First-principles data

When Nb1 S4 Sb1 [P3m1, no. 156] (fixed SbVS4 cell) is calculated with PBE+D3(BJ), the mean distance to the nearest neighbour is 2.537 Å and the mean distance from the Nb site to its 6 nearest neighbours is 2.491 Å. When Al1 B3 N6 Sc2 [P3m1, no. 156] (fixed Ga2AlB3N6 cell) is calculated with r2SCAN+D3(BJ), the mean distance to the nearest neighbour is 1.765 Å and the mean distance from the Sc site to its first shell of neighbours is 2.100 Å. When Al1 Ir1 Ru1 Ti1 [P4mm, no. 99] (+3% strain along [001], no Poisson relaxation) is calculated with PBEsol, the mean distance to the nearest neighbour is 2.625 Å, the shortest distance from Ir to its first shell of neighbours is 2.658 Å and the longest distance from Ir to its first shell of neighbours is 3.083 Å. We ran PBE on Al1 In1 O3 [R3c, no. 161] (fixed GaAlO3 cell) and found that its mean distance to the nearest neighbour is 1.877 Å and its mean distance from the In site to its 6 nearest neighbours is 2.158 Å. When β-tin nitride (-4.5% strain along [0001], no Poisson relaxation) is calculated with PBEsol, the mean distance to the nearest neighbour is 2.002 Å, the shortest distance from N to its first shell of neighbours is 2.001 Å and the longest distance from N to its first shell of neighbours is 2.048 Å. We ran PBEsol on NiZn [P4/mmm] (on the lattice of PdZn) and found that its mean distance to the nearest neighbour is 2.631 Å and its mean distance from the Ni site to its 12 nearest neighbours is 2.705 Å. We ran PBEsol on O6 Pb1 Sr2 Zr1 [Fm-3m, no. 225] (fixed Ba2ZrPbO6 cell) and found that its mean distance to the nearest neighbour is 2.262 Å and its mean distance from the Sr site to its 12 nearest neighbours is 2.985 Å. When Ge1 O6 Si1 Zr1 [P2, no. 3] (fixed TiGeSiO6 cell) is calculated with r2SCAN, the mean distance to the nearest neighbour is 1.664 Å and the mean distance from the Zr site to its 4 nearest neighbours is 1.921 Å. We ran PBEsol on SrCoO3 [Pm-3m] (on the lattice of SrSnO3) and found that its mean distance to the nearest neighbour is 2.201 Å and its mean distance from the Co site to its 6 nearest neighbours is 2.033 Å. When Al3 N8 V3 [P-6, no. 174] (fixed Ga3V3N8 cell) is calculated with PBEsol, the mean distance to the nearest neighbour is 1.791 Å and the mean distance from the Al site to its 4 nearest neighbours is 1.898 Å. When a sheet of VMoS4 is calculated with PBE, the mean distance to the nearest neighbour is 2.378 Å, the height between the outermost atoms is 3.123 Å, the lattice constant a is 3.186 Å, the lattice constant b is 11.06 Å and the mean distance from the V site to its 6 nearest neighbours is 2.364 Å. When Hf1 Se4 Ta1 [P2/m, no. 10] ([010]–[001] shear strain: +0.75%) is calculated with PBE+D3(BJ), the mean distance to the nearest neighbour is 2.612 Å, the shortest distance from Se to its first shell of neighbours is 2.603 Å and the longest distance from Se to its first shell of neighbours is 2.656 Å. When a 2D sheet of Ca1 O4 Sn3 is calculated with PBE, the mean distance to the nearest neighbour is 2.191 Å, the height between the outermost atoms is 2.221 Å, the lattice constant a is 4.280 Å, the lattice constant b is 7.268 Å and the mean distance from the Ca site to its 4 nearest neighbours is 2.240 Å. We ran PBE on tin dioxide [P3_221, no. 154] (fixed TiO2 cell) and found that its mean distance to the nearest neighbour is 1.972 Å and its mean distance from the Sn site to its 4 nearest neighbours is 1.974 Å. We ran PBEsol on calcite-type GaBO3 [R-3c] (-1.5% uniaxial strain along [1-100], other dimensions held) and found that its mean distance to the nearest neighbour is 1.497 Å, its shortest distance from Ga to its first shell of neighbours is 1.973 Å and its longest distance from Ga to its first shell of neighbours is 1.995 Å. We ran PBE+D3(BJ) on ordered WS1.75Se0.25 [P3m1, no. 156] ([1-100]–[0001] shear strain: +3.6%) and found that its mean distance to the nearest neighbour is 2.417 Å, its shortest distance from S to its first shell of neighbours is 2.401 Å and its longest distance from S to its first shell of neighbours is 2.413 Å.